Computed values

We ran HSE06 on an O vacancy with added 2 H near the interface of orthorhombic Hf0.5Zr0.5O2(100) on amorphous SiO2 (d = 0.3 Å from interface 1, in the o-Hf0.5Zr0.5O2 region) (remark: one site in one model; a metastable level; the passivant doesn't stay bonded at the defect; this method missed its lab check) and found that its transition level above valence band of orthorhombic Hf0.5Zr0.5O2 (+4/+3) is 4.15 eV and its transition level above valence band of orthorhombic Hf0.5Zr0.5O2 (+3/+2) is 1.47 eV.